Computed values

r²SCAN+rVV10 predicts that Hf0.5Zr0.5O2 in the polar orthorhombic Pca2_1 structure with Mg replacing 3.12% of the cations and O vacancies on 1.56% (compensating) and 3.12% (uncompensated) of the O sites (zero stress, one Zr16Hf15MgO61 special quasirandom structure (SQS)) has an effective coordination number of Mg of 5.7, a mean bond length of Mg of 2.121 Å, an effective coordination number of Hf of 6.5, a mean bond length of Hf of 2.124 Å, an effective coordination number of Zr of 6.4 and a mean bond length of Zr of 2.141 Å.
r²SCAN+rVV10 predicts that vacancy-compensated Mg-doped Pca2₁ Hf0.5Zr0.5O2, Mg on 3.12% of cation sites and vacancies on 1.56% of O sites ((001) film, -1% biaxial strain, one Zr16Hf15MgO63 SQS) has an effective coordination number of Mg of 5.6, a mean bond length of Mg of 2.102 Å, an effective coordination number of Hf of 6.7, a mean bond length of Hf of 2.120 Å, an effective coordination number of Zr of 6.7 and a mean bond length of Zr of 2.135 Å.